Calculated properties

Task: estimate the r²SCAN with semicore states result for a Ga atom (bonded to 4 O at 1.83 to 1.92 Å) in a-InGaZnO4 at a low density of 5.24 g/cm³ (quenched, defect-free, sample ID 6) (remark: such values missed their lab check; a learned potential made the glass; the sign means little, as η is near 1).
Answer: C_Q(⁷¹Ga) 14.7 MHz

Q: What does DFT (r2SCAN) give for a Ga atom (bonded to 5 O; 3.84 Å from the defect) at an O vacancy (charge 0; the missing O was bonded to 1 Ga and 3 Zn; nearest metals Zn at 1.4 Å, Ga at 1.6 Å, Zn at 2.0 Å, Zn at 2.0 Å and Ga at 3.1 Å) in amorphous In-Ga-Zn oxide (In:Ga:Zn = 1:3:2) (remark: such values missed their lab check; a learned potential made the glass)?
A: The C_Q(⁷¹Ga) is 19.9 MHz and the quadrupolar asymmetry parameter ηQ is 0.76.

Task: estimate the HSE06 on r²SCAN geometries result for a Ga atom (bonded to 4 O at 1.83 to 1.86 Å) in amorphous InGaZnO_x (In/Ga/Zn molar ratio 2/1/1) (quenched, defect-free, sample ID 5) (remark: such values missed their lab check; a learned potential made the glass).
Answer: C_Q(⁷¹Ga) 8.3 MHz

Task: estimate the DFT (r2SCAN) result for a Ga atom (bonded to 4 O; 3.30 Å from the defect) at interstitial H (charge -1; as a hydroxyl; nearest metals Zn at 2.5 Å, In at 2.6 Å, Zn at 2.6 Å, Zn at 2.9 Å and Zn at 3.0 Å) in amorphous In-Ga-Zn oxide (In:Ga:Zn = 1:1:2) (remark: such values missed their lab check; a learned potential made the glass; it may ionize in a larger cell; metals trap two of the electrons, and in HSE06 such forms are almost never as stable as charge +1; includes a lasting rearrangement of the glass).
Answer: C_Q(⁷¹Ga) 8.5 MHz and quadrupolar asymmetry parameter ηQ 0.56